Simulation summary

Compound, Space group, Case, Theory, Remark, Result
m-zirconium dioxide, -, "Cu incorporated on the Zr sublattice, charge 0, spin 1/2, about C1 symmetry, nucleus: Zr with 7 O at 2.04 to 2.27 Å, 4.74 Å from the atom with the most spin", HSE06, not checked against measurements, CQ(⁹¹Zr) -38.8 MHz; nuclear quadrupole coupling asymmetry η 0.53
HZO, Pc, "pair made of F incorporated on the O sublattice and an O vacancy, polar orthorhombic phase, Hf and Zr in alternate (001) planes, charge 0, spin 1/2, on the O site with 2 Hf and 1 Zr at a mean 2.11 Å and the O site with 2 Hf and 2 Zr at a mean 2.19 Å, about C1 symmetry, nucleus: Zr with 6 O at 2.07 to 2.25 Å, with the most spin", DD-PBE0 on HSE06 geometries, not checked against measurements, CQ(⁹¹Zr) -24.5 MHz